Calculated properties

Al8Ga3La3 [#71], Sn on the Ga site (10-fold site), 1 in every 9 substituted
functional: HSE06
energy of substitution: 0.45 eV

RuNiBaGe2 [#119]
functional: SevenNet-l3i5 (machine-learned potential)
remark: doubtful: it relaxed to a cell whose proportions differ from the given one's by over 8%
lowest ω_opt(Γ) (< 0 if imaginary): 75.80 cm⁻¹

MgCu5 [F-43m]
functional: AM05
average DOS within approximately ±0.4 eV of the Fermi level: 0.357 states/eV per atom

BaFeO3 [Pm-3m], Y substituting for Ba, 1 in 7
functional: PBEsol
lattice parameter a: 3.860 Å
⟨d_NN⟩ (dopant site, 12-fold coordination): 2.614 Å
ΔV_atom/V_atom: -1.972 %

Mo2Ta5(001) surface [#12], slab thickness = 7.2 Å
functional: PET-OMat-S (machine-learned potential)
γ_surf: 2.88 J/m²

PdMgSrSi2 [#119], neutral Pd-on-Mg antisite defect, 25-atom supercell
functional: r²SCAN
mean outward NN displacement Δr around the defect: -0.171 Å
largest displacement of a host atom: 0.178 Å

AuCaSb [#186]
functional: AM05
calculated band-gap energy: 0.00 eV

D019 Co3Mo, W on the Mo site, 1 in every 6 substituted
functional: optB86b-vdW
average DOS within approximately ±0.4 eV of the Fermi level: 0.949 states/eV per atom
spin polarization near the Fermi level: -2.80 %
total spin magnetic moment of the cell: 5.401 μB
largest on-site spin moment: 0.370 μB

wurtzite InAs [P63mc], Ta substituting for In, 6.25% Ta
functional: r²SCAN
lattice parameter a: 4.305 Å
lattice parameter c: 7.079 Å
⟨d_NN⟩ (dopant site, 4-fold coordination): 2.543 Å
ΔV_atom/V_atom: -0.299 %

Al3GaIn2As6 [#1], Tl on the Al site (site 2 of 3), 1 in every 12 substituted
functional: PBEsol
calculated max. energy gap near E_F: 0.514 eV
calculated HOMO-LUMO gap: 0.514 eV

rhombohedral perovskite NiLaO3, P on the Ni site, 1 in every 8 substituted
functional: HSE03
total spin magnetic moment of the cell: 9 μB
largest on-site spin moment: 1.510 μB

Ru7Ta5 [#164]
functional: MS0
remark: doubtful: it includes the strain energy of another functional's geometry
ΔH_f: -0.14 eV atom⁻¹